Computed values

PBEsol predicts that a freestanding sheet of Tl$_2$O (-1.5% in-plane biaxial strain) has an ionization potential of 4.9 eV.

LDA predicts that a sheet of Sn3S2Se4 (remark: doubtful) has an ionization potential of 6.3 eV.